DFT results

When the reaction Al(C2H5)3* + ZrCl4* → Al(C2H5)3Cl* + ZrCl3* on Al-terminated D023-ZrAl3(110) is calculated with rev-vdW-DF2 (remark: further bonds break past the saddle), the length of the breaking Zr-Cl bond in the transition state is 3.38 Å, the length of the forming Al-Cl bond in the transition state is 3.33 Å, the abs(ν_imag) at the TS, rigid slab is 65 cm-1, the q_ads(TS), net Bader charge is -1.95 e and the E_ZPE(TS) − E_ZPE(IS) is -0.01 eV.